Simulation summary

HSE06 predicts that a film, in (110) orientation, of Pd5Sn (approx. thickness: 9 Å, orientation: {111} (parent cubic basis), substitution: Ni for outermost Pd) has a net magnetization of 0.43 μ_B/atom.

HSEsol gives a film, in (110) orientation, of TiMnRhGe (around 13 angstroms thick, outermost germanium swapped out for lead) a net magnetization of 0.33 μ_B/atom.

HISS predicts that Fe5Ag3PtNi (space group Pmm2) has a net magnetization of 1.71 μ_B/atom.

HISS gives a film, in (110) orientation, of Ta8Zn (around 14 angstroms thick, outermost tantalum swapped out for titanium) a net magnetization of 0.76 μ_B/atom.

PBEsol predicts that Fe6SiGe2 (space group P-62m) has a net magnetization of 1.32 μ_B/atom.

PBEsol+SOC gives MgMn2F6 (space group R-3) a net magnetization of 1.11 μ_B/atom.

r2SCAN gives a (100) slab of CaMnF6 (space group C2/m) (3.9 Å thin film) a net magnetization of 0.38 μ_B/atom.

r2SCAN predicts that a (110) slab of MnPd4Al5 (space group P4/mmm) (8.5 Å thin film) has a net magnetization of 0.34 μ_B/atom.

r2SCAN gives a (010) slab of RuIrCo3 (space group Imm2) (7.1 Å thin film) a net magnetization of 1.40 μ_B/atom.

HSE06 gives a (001) slab of scheelite-type europium(II) molybdate (5.8 Å thin film) a net magnetization of 1.17 μ_B/atom.

r2SCAN+rVV10 predicts that a (100) slab of bismuth manganite (space group Pnma) (11.2 Å thin film) has a net magnetization of 0.80 μ_B/atom.

HISS predicts that a (100) film of BaAgSb (about 7 Å thick (on the ordered crystal's own axes), with Cu for the outermost Ag) has a net magnetization of 0.01 μ_B/atom.